Computed values

## a-SiO<sub>2</sub> with 4.1 F atoms/nm², etch step (*O)SiF3 + HF(g) + NH3(g) → *OH + NH3(g) + SiF4(g) (HF breaking the last Si-O back bond, with NH3 as the proton's relay; once the site has reacted with 1 HF), reaction site: Si, initial bonds to F: 1.56, 1.57 and 1.57 Å, to O: 1.61 Å, bond broken: 1.61 Å, cell area: 1.45 nm²
r2SCAN+rVV10 results
remark: one patch of a glass that a learned potential made; one site of one small amorphous model; the surface is metastable, as it has a lower form
r(O–H) (newly formed bond, product): 0.96 Å